Relaxed structures from a DFT study of C on Si's site next to Ti on Si's site in SiC (P63mc)

They can include metastable forms and reference structures, such as a clean host or a free molecule. Learned potentials proposed many of the starting structures, and made any amorphous part.

A periodic cell (C201Si198Ti), relaxed in HSE06:
400
Lattice="15.3638 0 0 -7.6819 13.3055 0 0 0 20.1123" pbc="T T T"
Si 0 0 -0.001
Si 3.073 0 -0.001
Si 12.289 0.001 0
Si 1.537 2.661 -0.002
Si 13.825 2.66 -0.001
Si 0 5.322 -0.001
Si -1.537 7.984 -0.002
Si 1.536 7.984 -0.001
Si 4.609 7.983 -0.001
Si 7.681 7.982 0
Si 10.753 7.982 -0.002
Si -6.146 10.644 0
Si -3.073 10.645 -0.002
Si 3.072 10.646 -0.001
Si 6.145 10.644 0
C 0 0 1.885
C 3.073 0 1.887
C 6.145 0 1.883
C 9.217 0.001 1.886
C 12.289 0.002 1.889
C 1.537 2.661 1.885
C 4.609 2.661 1.883
C 7.682 2.661 1.885
C 10.753 2.662 1.886
C 13.825 2.66 1.888
C 0 5.322 1.885
C 3.073 5.322 1.885
C 6.144 5.322 1.884
C 9.218 5.321 1.885
C 12.289 5.321 1.886
C -1.537 7.984 1.884
C 1.536 7.984 1.885
C 4.609 7.983 1.887
C 7.681 7.981 1.888
C 10.753 7.982 1.885
C -6.146 10.644 1.886
C -3.073 10.645 1.886
C -0.001 10.646 1.884
C 3.072 10.646 1.887
C 6.144 10.644 1.886
Si 0 1.774 2.513
Si 3.074 1.775 2.516
Si 6.143 1.773 2.511
Si 9.219 1.775 2.516
Si 12.287 1.776 2.52
Si -1.537 4.435 2.514
Si 1.536 4.435 2.514
Si 4.609 4.434 2.515
Si 7.68 4.436 2.513
Si 10.753 4.434 2.518
Si -3.074 7.097 2.512
Si 0 7.096 2.514
Si 3.072 7.096 2.514
Si 6.144 7.094 2.518
Si 9.218 7.094 2.517
Si -4.609 9.757 2.515
Si -1.537 9.758 2.513
Si 1.535 9.758 2.514
Si 4.608 9.757 2.516
Si 7.681 9.756 2.515
Si -6.145 12.418 2.515
Si -3.072 12.419 2.517
Si -0.001 12.42 2.514
Si 3.07 12.42 2.518
Si 6.145 12.418 2.514
C 0.002 1.773 4.405
C 3.076 1.775 4.41
C 6.142 1.772 4.402
C 9.219 1.777 4.411
C 12.284 1.778 4.419
C -1.536 4.436 4.405
C 1.536 4.435 4.406
C 4.609 4.434 4.409
C 7.68 4.435 4.404
C 10.752 4.434 4.415
C -3.073 7.098 4.403
C 0 7.096 4.406
C 3.072 7.096 4.407
C 6.144 7.091 4.413
C 9.217 7.092 4.411
C -4.609 9.756 4.408
C -1.537 9.758 4.405
C 1.535 9.758 4.407
C 4.607 9.757 4.409
C 7.681 9.756 4.407
C -6.145 12.417 4.407
C -3.07 12.419 4.412
C -0.002 12.42 4.408
C 3.068 12.421 4.413
C 6.145 12.418 4.405
Si 0.001 -0.001 5.027
Si 3.074 0 5.03
Si 6.148 0.004 5.037
Si 9.21 0.004 5.035
Si 12.291 -0.001 5.027
Si -1.534 2.661 5.026
Si 1.538 2.661 5.028
Si 4.613 2.662 5.036
Si 7.676 2.661 5.014
Si -3.072 5.326 5.024
Si 0 5.322 5.028
Si 3.072 5.322 5.028
Si 6.145 5.315 5.038
Si 9.214 5.318 5.036
Si -1.536 7.984 5.026
Si 1.535 7.984 5.027
Si 4.608 7.982 5.031
Si 7.681 7.981 5.03
Si 10.754 7.981 5.03
Si -6.146 10.643 5.028
Si -3.072 10.644 5.03
Si -0.001 10.645 5.027
Si 3.07 10.646 5.031
Si 6.145 10.644 5.028
Si 10.747 2.666 5.052
C 6.152 0.009 6.93
C 9.201 0.01 6.926
C -1.529 2.659 6.908
C 1.542 2.66 6.915
C 4.618 2.662 6.928
C 7.668 2.658 6.884
C -3.072 5.329 6.905
C 0.001 5.323 6.914
C 3.073 5.321 6.913
C 6.147 5.308 6.933
C 9.209 5.313 6.927
C -1.536 7.986 6.912
C 1.535 7.984 6.914
C 4.608 7.98 6.918
C 7.68 7.981 6.915
C 10.754 7.977 6.918
C -6.145 10.642 6.915
C -3.071 10.645 6.917
C -0.002 10.647 6.912
C 3.068 10.649 6.919
C 6.146 10.643 6.913
C -7.68 13.304 6.913
C -4.608 13.304 6.915
C 4.613 13.303 6.91
C 10.74 2.67 6.971
Si 1.539 0.886 7.543
Si 4.607 0.886 7.55
Si 10.755 0.864 7.541
Si 13.83 0.886 7.542
Si 0.008 3.548 7.544
Si 3.081 3.548 7.544
Si 12.314 3.563 7.537
Si -1.535 6.214 7.542
Si 1.538 6.21 7.542
Si 4.611 6.202 7.545
Si 10.749 6.197 7.543
Si -3.073 8.869 7.543
Si -0.001 8.874 7.542
Si 3.071 8.871 7.544
Si 6.145 8.869 7.544
Si 9.217 8.867 7.544
Si -4.609 11.53 7.543
Si -1.533 11.539 7.545
Si 1.527 11.539 7.546
Si 4.611 11.529 7.545
Si 7.683 11.529 7.543
Si 7.675 0.928 7.575
Si 6.169 3.526 7.577
Si 9.147 3.54 7.573
Si 7.677 6.211 7.551
C 10.762 0.773 9.407
C 1.541 0.885 9.435
C 4.6 0.883 9.439
C 13.834 0.885 9.433
C 0.033 3.548 9.435
C 3.11 3.547 9.434
C 12.392 3.605 9.399
C -1.526 6.228 9.434
C 1.543 6.211 9.434
C 4.624 6.182 9.435
C 7.668 6.224 9.439
C 10.733 6.164 9.434
C -3.075 8.868 9.436
C 0.001 8.879 9.434
C 3.072 8.872 9.435
C 6.145 8.867 9.434
C 9.218 8.865 9.435
C -4.609 11.529 9.435
C 4.62 11.516 9.435
C 7.685 11.527 9.435
C -1.524 11.562 9.436
C 1.509 11.555 9.436
C 7.667 1.097 9.502
C 6.286 3.443 9.507
C 8.91 3.484 9.479
Ti 10.708 2.67 9.974
Si 6.154 0.049 10.062
Si 9.186 0.04 10.065
Si 4.646 2.647 10.065
Si -1.509 2.662 10.056
Si 1.563 2.659 10.057
C 7.634 2.672 10.054
Si -3.057 5.335 10.057
Si 0.007 5.324 10.055
Si 3.08 5.318 10.056
Si 6.17 5.284 10.062
Si 9.16 5.29 10.066
Si -1.532 7.992 10.057
Si 1.537 7.986 10.055
Si 4.614 7.973 10.055
Si 7.678 7.986 10.059
Si 10.746 7.966 10.055
Si -6.143 10.64 10.056
Si 6.15 10.636 10.057
Si -3.069 10.654 10.055
Si -0.006 10.651 10.058
Si 3.066 10.657 10.054
Si -7.676 13.302 10.056
Si -4.61 13.301 10.058
Si 4.625 13.285 10.06
C 7.666 2.664 11.723
C 6.142 -0.001 11.94
C 9.215 0 11.94
C -1.53 2.661 11.941
C 1.542 2.66 11.942
C 4.603 2.659 11.943
C -3.069 5.326 11.942
C 0.002 5.323 11.941
C 3.072 5.322 11.941
C 6.142 5.324 11.94
C 9.214 5.324 11.942
C -1.536 7.986 11.943
C 1.536 7.985 11.941
C 4.608 7.982 11.94
C 7.681 7.985 11.943
C 10.754 7.979 11.94
C -6.145 10.642 11.942
C -3.072 10.645 11.941
C -0.002 10.646 11.942
C 3.07 10.648 11.94
C 6.147 10.642 11.943
C -7.68 13.304 11.942
C -4.611 13.303 11.943
C 4.614 13.302 11.942
C 10.76 2.664 11.989
Si 6.156 1.784 12.519
Si 9.194 1.787 12.511
Si 7.677 4.415 12.517
Si 0.004 1.773 12.57
Si 3.073 1.771 12.572
Si 12.296 1.771 12.568
Si -1.534 4.435 12.57
Si 1.537 4.434 12.57
Si 4.607 4.434 12.566
Si 10.756 4.441 12.568
Si -3.071 7.098 12.571
Si 0 7.097 12.57
Si 3.072 7.096 12.569
Si 6.145 7.096 12.568
Si 9.215 7.096 12.57
Si -4.609 9.755 12.567
Si -1.537 9.759 12.572
Si 1.535 9.759 12.569
Si 4.608 9.758 12.567
Si 7.682 9.756 12.573
Si -6.145 12.416 12.571
Si -3.074 12.419 12.569
Si -0.003 12.419 12.567
Si 3.072 12.422 12.567
Si 6.148 12.416 12.573
C 6.157 1.782 14.427
C 9.198 1.782 14.426
C 7.68 4.419 14.427
C 0.002 1.773 14.462
C 3.074 1.772 14.462
C 12.295 1.771 14.462
C -1.536 4.435 14.462
C 1.536 4.435 14.462
C 4.606 4.436 14.456
C 10.756 4.443 14.46
C -3.072 7.098 14.463
C 0 7.096 14.462
C 3.072 7.097 14.461
C 6.145 7.095 14.459
C 9.216 7.096 14.46
C -4.609 9.756 14.46
C -1.537 9.758 14.463
C 1.536 9.758 14.461
C 4.608 9.758 14.46
C 7.681 9.757 14.464
C -6.146 12.417 14.463
C -3.073 12.419 14.46
C -0.002 12.417 14.456
C 3.071 12.422 14.458
C 6.146 12.417 14.464
Si 0 -0.001 15.084
Si 3.073 -0.001 15.083
Si 6.147 0.006 15.068
Si 9.213 0.007 15.067
Si 12.291 0 15.083
Si -1.536 2.66 15.083
Si 1.538 2.66 15.083
Si 4.614 2.661 15.068
Si 7.679 2.661 15.073
Si 10.748 2.662 15.059
Si -3.072 5.324 15.083
Si 0 5.322 15.083
Si 3.072 5.322 15.081
Si 6.148 5.316 15.068
Si 9.214 5.318 15.069
Si -1.536 7.984 15.084
Si 1.536 7.984 15.083
Si 4.609 7.983 15.081
Si 7.681 7.982 15.083
Si 10.753 7.982 15.082
Si -6.146 10.643 15.084
Si -3.073 10.645 15.082
Si -0.001 10.645 15.081
Si 3.072 10.647 15.081
Si 6.145 10.644 15.084
C 0 0 16.97
C 3.072 -0.001 16.969
C 6.145 0.004 16.959
C 9.217 0.005 16.958
C 12.29 -0.001 16.969
C -1.536 2.661 16.969
C 1.536 2.661 16.969
C 4.612 2.66 16.959
C 7.681 2.661 16.961
C 10.75 2.66 16.955
C -3.073 5.322 16.968
C 0 5.322 16.97
C 3.073 5.322 16.967
C 6.148 5.32 16.959
C 9.214 5.32 16.96
C -1.537 7.983 16.97
C 1.536 7.984 16.969
C 4.609 7.984 16.968
C 7.681 7.983 16.969
C 10.753 7.983 16.969
C -6.146 10.644 16.97
C -3.074 10.645 16.968
C 0 10.646 16.967
C 3.072 10.646 16.968
C 6.145 10.644 16.97
Si 1.536 0.887 17.598
Si 4.609 0.888 17.593
Si 7.681 0.889 17.591
Si 10.753 0.889 17.592
Si 13.826 0.887 17.598
Si 0 3.548 17.599
Si 3.075 3.547 17.593
Si 6.146 3.548 17.592
Si 9.217 3.547 17.59
Si 12.288 3.546 17.592
Si -1.537 6.209 17.598
Si 1.537 6.209 17.597
Si 4.611 6.208 17.593
Si 7.681 6.208 17.594
Si 10.752 6.207 17.593
Si -3.074 8.87 17.598
Si 0 8.871 17.597
Si 3.073 8.871 17.597
Si 6.145 8.87 17.598
Si 9.217 8.87 17.598
Si -4.61 11.531 17.598
Si -1.537 11.534 17.593
Si 1.536 11.535 17.593
Si 4.608 11.532 17.599
Si 7.681 11.531 17.599
C 1.536 0.887 19.49
C 4.609 0.887 19.487
C 7.681 0.887 19.485
C 10.753 0.888 19.487
C 13.827 0.887 19.491
C -0.001 3.548 19.491
C 3.073 3.548 19.486
C 6.145 3.548 19.486
C 9.218 3.548 19.485
C 12.289 3.547 19.487
C -1.538 6.209 19.49
C 1.536 6.209 19.49
C 4.61 6.209 19.487
C 7.681 6.208 19.488
C 10.752 6.208 19.487
C -3.074 8.87 19.49
C 0 8.871 19.49
C 3.073 8.871 19.49
C 6.145 8.87 19.491
C 9.217 8.87 19.49
C -4.61 11.531 19.491
C -1.537 11.533 19.486
C 1.536 11.534 19.487
C 4.609 11.532 19.491
C 7.681 11.531 19.491
Si 6.145 0 20.108
Si 9.217 0.002 20.11
Si 4.609 2.661 20.109
Si 7.682 2.661 20.108
Si 10.753 2.661 20.11
Si 3.073 5.322 20.109
Si 6.145 5.322 20.109
Si 9.217 5.321 20.109
Si 12.289 5.321 20.11
Si -0.001 10.646 20.109

A periodic cell (C201Si198Ti, charge -1, net moment 1 μB), relaxed in HSE06:
400
Lattice="15.3638 0 0 -7.6819 13.3055 0 0 0 20.1123" pbc="T T T"
Si 0 0 -0.002
Si 3.073 0 -0.002
Si 12.289 0.002 0
Si 1.537 2.661 -0.002
Si 13.825 2.661 -0.001
Si 0 5.322 -0.001
Si 6.145 5.322 -0.002
Si 9.218 5.321 -0.002
Si 12.289 5.321 -0.001
Si -1.536 7.983 -0.001
Si 1.537 7.984 -0.002
Si 4.609 7.983 -0.001
Si 7.681 7.982 0
Si 10.753 7.982 -0.001
Si -6.146 10.644 -0.001
Si -3.073 10.645 -0.002
Si 3.072 10.646 -0.002
Si 6.145 10.644 -0.001
C 0.001 -0.001 1.883
C 3.074 -0.001 1.886
C 6.145 -0.001 1.881
C 9.217 0.001 1.885
C 12.29 0.001 1.888
C 1.538 2.66 1.884
C 4.609 2.661 1.883
C 7.682 2.66 1.885
C 10.754 2.661 1.885
C 13.826 2.66 1.887
C 0 5.322 1.885
C 3.073 5.321 1.885
C 6.145 5.321 1.885
C 9.218 5.32 1.886
C 12.289 5.32 1.887
C -1.536 7.983 1.884
C 1.536 7.983 1.885
C 4.609 7.982 1.886
C 7.681 7.98 1.888
C 10.753 7.981 1.885
C -6.145 10.643 1.886
C -3.073 10.644 1.885
C 0 10.645 1.883
C 3.072 10.645 1.885
C 6.145 10.643 1.885
Si 0.001 1.773 2.514
Si 3.074 1.774 2.517
Si 6.144 1.772 2.512
Si 9.22 1.775 2.519
Si 12.287 1.776 2.523
Si -1.537 4.434 2.516
Si 1.536 4.434 2.515
Si 4.61 4.433 2.517
Si 7.681 4.435 2.516
Si 10.753 4.431 2.523
Si -3.073 7.095 2.514
Si 0 7.095 2.515
Si 3.073 7.095 2.516
Si 6.145 7.093 2.519
Si 9.218 7.092 2.519
Si -4.609 9.755 2.516
Si -1.536 9.757 2.514
Si 1.536 9.758 2.515
Si 4.608 9.757 2.516
Si 7.682 9.755 2.516
Si -6.145 12.417 2.515
Si -3.071 12.418 2.517
Si -0.002 12.419 2.513
Si 3.07 12.419 2.518
Si 6.146 12.417 2.513
C 0.003 1.771 4.402
C 3.076 1.773 4.409
C 6.142 1.771 4.4
C 9.219 1.776 4.412
C 12.285 1.777 4.419
C -1.536 4.434 4.405
C 1.537 4.434 4.406
C 4.61 4.432 4.41
C 7.68 4.434 4.405
C 10.753 4.43 4.417
C -3.073 7.096 4.403
C 0 7.095 4.406
C 3.072 7.095 4.407
C 6.144 7.09 4.413
C 9.218 7.089 4.412
C -4.608 9.753 4.408
C -1.537 9.756 4.404
C 1.535 9.757 4.406
C 4.608 9.756 4.408
C 7.682 9.753 4.406
C -6.144 12.415 4.406
C -3.07 12.418 4.41
C -0.004 12.418 4.402
C 3.068 12.42 4.41
C 6.148 12.416 4.401
Si 6.148 0.003 5.037
Si 9.207 0.002 5.034
Si -1.533 2.659 5.029
Si 1.539 2.659 5.03
Si 4.614 2.66 5.037
Si 7.677 2.659 5.02
Si -3.073 5.323 5.029
Si -0.001 5.32 5.031
Si 3.073 5.32 5.03
Si 6.146 5.313 5.042
Si 9.215 5.313 5.044
Si -1.537 7.982 5.028
Si 1.535 7.983 5.029
Si 4.609 7.981 5.033
Si 7.682 7.978 5.033
Si 10.755 7.977 5.034
Si -6.145 10.641 5.03
Si -3.072 10.642 5.031
Si -0.002 10.645 5.028
Si 3.07 10.646 5.033
Si 6.146 10.643 5.029
Si -7.68 13.303 5.028
Si -4.608 13.304 5.03
Si 4.612 13.303 5.026
Si 10.747 2.663 5.07
C 6.15 0.007 6.928
C 9.194 0.004 6.914
C -1.525 2.656 6.903
C 1.544 2.659 6.913
C 4.618 2.66 6.927
C 7.667 2.657 6.881
C -3.072 5.328 6.903
C 0.001 5.321 6.916
C 3.073 5.32 6.914
C 6.147 5.306 6.934
C 9.21 5.308 6.93
C -1.536 7.984 6.911
C 1.536 7.984 6.914
C 4.609 7.979 6.918
C 7.681 7.979 6.916
C 10.754 7.973 6.92
C -3.071 10.643 6.917
C -0.003 10.645 6.91
C 3.069 10.648 6.918
C 6.148 10.64 6.912
C 9.22 10.639 6.914
C -7.678 13.302 6.912
C -4.608 13.302 6.914
C 4.621 13.296 6.898
C 10.742 2.659 6.981
Si 10.755 0.846 7.543
Si 1.539 0.885 7.544
Si 13.828 0.886 7.542
Si 0.007 3.544 7.548
Si 3.082 3.545 7.545
Si -1.537 6.211 7.547
Si 1.537 6.208 7.544
Si 4.612 6.2 7.547
Si 10.749 6.187 7.549
Si -3.073 8.865 7.545
Si -0.001 8.873 7.543
Si 3.071 8.872 7.545
Si 6.147 8.867 7.545
Si 9.219 8.863 7.545
Si -4.609 11.528 7.544
Si -1.533 11.538 7.545
Si 1.526 11.54 7.546
Si 4.613 11.53 7.546
Si 7.683 11.528 7.543
Si 4.608 0.885 7.55
Si 7.677 0.929 7.574
Si 6.171 3.523 7.58
Si 9.147 3.535 7.606
Si 12.318 3.563 7.555
Si 7.68 6.206 7.557
C 10.764 0.729 9.368
C 1.542 0.884 9.435
C 4.599 0.881 9.439
C 13.836 0.882 9.432
C 0.051 3.546 9.437
C 3.11 3.547 9.435
C 12.459 3.627 9.386
C -1.519 6.239 9.437
C 1.545 6.212 9.435
C 4.623 6.183 9.436
C 7.665 6.231 9.443
C 10.733 6.158 9.437
C -3.075 8.867 9.437
C 0.002 8.881 9.434
C 3.073 8.873 9.435
C 6.146 8.867 9.435
C 9.219 8.863 9.436
C -4.609 11.528 9.435
C 4.627 11.51 9.434
C 7.687 11.525 9.435
C -1.526 11.561 9.435
C 1.504 11.55 9.435
C 7.662 1.095 9.5
C 6.267 3.441 9.509
C 8.857 3.493 9.473
Ti 10.71 2.7 9.924
C 7.616 2.678 10.049
Si 3.066 10.662 10.05
Si 4.609 13.29 10.048
Si 9.203 0.047 10.051
Si 6.158 0.05 10.06
Si 4.64 2.647 10.065
Si -1.498 2.667 10.053
Si 1.568 2.659 10.057
Si -3.048 5.325 10.05
Si 0.007 5.324 10.053
Si 3.08 5.319 10.055
Si 6.17 5.283 10.06
Si 9.153 5.267 10.057
Si -1.529 7.995 10.057
Si 1.537 7.988 10.054
Si 4.615 7.974 10.053
Si 7.677 7.986 10.059
Si 10.746 7.957 10.055
Si -6.142 10.638 10.055
Si 6.15 10.635 10.056
Si -3.068 10.652 10.054
Si -0.004 10.652 10.056
Si -7.68 13.303 10.053
Si -4.61 13.3 10.057
C 7.661 2.666 11.724
C 0.002 -0.001 11.942
C 6.142 0.001 11.94
C 9.217 0.008 11.935
C 12.293 0.003 11.938
C -1.526 2.661 11.944
C 1.543 2.659 11.944
C 4.601 2.658 11.945
C -3.067 5.33 11.943
C 0.003 5.324 11.941
C 3.072 5.323 11.941
C 6.141 5.325 11.94
C 9.213 5.328 11.942
C -1.534 7.99 11.944
C 1.536 7.987 11.941
C 4.608 7.984 11.94
C 7.68 7.988 11.945
C 10.754 7.98 11.942
C -6.145 10.643 11.942
C -3.072 10.646 11.941
C -0.002 10.649 11.942
C 6.147 10.645 11.943
C 3.07 10.652 11.938
C -4.611 13.303 11.943
C 10.761 2.684 12.015
Si 6.16 1.787 12.517
Si 9.21 1.803 12.5
Si 7.68 4.415 12.514
Si 0.001 1.775 12.569
Si 3.074 1.771 12.572
Si 12.28 1.786 12.56
Si -1.537 4.435 12.567
Si 1.537 4.435 12.568
Si 4.608 4.434 12.564
Si 10.754 4.437 12.571
Si -3.07 7.096 12.569
Si 0 7.098 12.568
Si 3.072 7.098 12.567
Si 6.146 7.097 12.566
Si 9.214 7.093 12.566
Si -4.608 9.754 12.566
Si -1.535 9.761 12.57
Si 1.536 9.763 12.566
Si 4.607 9.762 12.564
Si 7.681 9.758 12.571
Si -6.146 12.417 12.569
Si -3.072 12.42 12.567
Si 0.003 12.427 12.561
Si 3.072 12.432 12.56
Si 6.142 12.423 12.567
C 6.156 1.783 14.428
C 9.196 1.784 14.427
C 7.681 4.421 14.428
C 0.004 1.774 14.463
C 3.074 1.773 14.463
C 12.299 1.773 14.465
C -1.536 4.437 14.463
C 1.536 4.436 14.462
C 4.607 4.437 14.457
C 10.757 4.455 14.47
C -3.071 7.102 14.463
C 0.001 7.098 14.462
C 3.072 7.098 14.46
C 6.145 7.096 14.459
C 9.215 7.099 14.461
C -4.609 9.758 14.46
C -1.536 9.76 14.463
C 1.537 9.76 14.46
C 4.608 9.76 14.459
C 7.681 9.759 14.464
C -6.145 12.418 14.463
C -3.072 12.42 14.46
C -0.001 12.419 14.454
C 3.072 12.425 14.456
C 6.146 12.419 14.462
Si 0 0.001 15.081
Si 3.073 0 15.081
Si 6.149 0.008 15.065
Si 9.214 0.013 15.063
Si 12.291 0.005 15.079
Si -1.537 2.661 15.081
Si 1.537 2.661 15.082
Si 4.616 2.661 15.067
Si 7.681 2.662 15.07
Si 10.749 2.666 15.051
Si -3.073 5.327 15.084
Si -0.001 5.322 15.081
Si 3.072 5.323 15.079
Si 6.149 5.317 15.066
Si 9.215 5.321 15.07
Si -4.61 7.983 15.08
Si -1.536 7.986 15.082
Si 1.536 7.986 15.08
Si 4.609 7.985 15.079
Si 7.681 7.984 15.08
Si -6.145 10.644 15.082
Si -3.073 10.646 15.08
Si 0.001 10.649 15.078
Si 6.145 10.647 15.08
Si 3.072 10.651 15.077
C 0 0 16.97
C 3.073 0 16.969
C 6.146 0.005 16.958
C 9.218 0.006 16.958
C 12.291 0 16.969
C -1.535 2.662 16.97
C 1.537 2.662 16.97
C 4.612 2.661 16.959
C 7.68 2.663 16.962
C 10.751 2.661 16.954
C -3.071 5.324 16.972
C 0.001 5.323 16.97
C 3.073 5.323 16.967
C 6.148 5.321 16.959
C 9.212 5.322 16.963
C -4.61 7.984 16.969
C -1.536 7.985 16.97
C 1.537 7.985 16.968
C 4.609 7.985 16.967
C 7.681 7.984 16.969
C -6.146 10.644 16.97
C -3.073 10.645 16.968
C 0 10.647 16.966
C 3.073 10.647 16.967
C 6.145 10.645 16.969
Si 1.536 0.888 17.597
Si 4.61 0.888 17.592
Si 7.682 0.89 17.59
Si 10.753 0.891 17.59
Si 13.826 0.888 17.597
Si 0 3.549 17.598
Si 3.075 3.548 17.592
Si 6.147 3.549 17.591
Si 9.218 3.548 17.589
Si 12.288 3.547 17.591
Si -1.537 6.21 17.599
Si 1.537 6.21 17.596
Si 4.611 6.209 17.592
Si 7.681 6.209 17.594
Si 10.752 6.208 17.593
Si -3.073 8.871 17.597
Si 0 8.873 17.596
Si 3.073 8.873 17.596
Si 6.145 8.871 17.597
Si 9.217 8.87 17.597
Si -4.609 11.532 17.597
Si -1.536 11.535 17.591
Si 1.537 11.537 17.591
Si 4.608 11.534 17.597
Si 7.681 11.532 17.597
C 1.537 0.887 19.489
C 4.609 0.888 19.486
C 7.681 0.888 19.485
C 10.754 0.888 19.486
C 13.827 0.887 19.49
C 0 3.548 19.491
C 3.074 3.548 19.486
C 6.145 3.548 19.486
C 9.218 3.548 19.486
C 12.289 3.547 19.487
C -1.537 6.209 19.492
C 1.537 6.21 19.489
C 4.61 6.209 19.487
C 7.681 6.209 19.489
C 10.753 6.209 19.488
C -3.074 8.87 19.49
C 0 8.871 19.489
C 3.073 8.871 19.489
C 6.145 8.87 19.49
C 9.217 8.87 19.49
C -4.61 11.531 19.49
C -1.537 11.533 19.485
C 1.536 11.534 19.486
C 4.609 11.532 19.491
C 7.682 11.531 19.49
Si 6.145 0.001 20.107
Si 9.218 0.002 20.109
Si 4.61 2.662 20.109
Si 7.682 2.661 20.109
Si 10.754 2.661 20.11
Si 3.074 5.322 20.11
Si 0 10.646 20.108
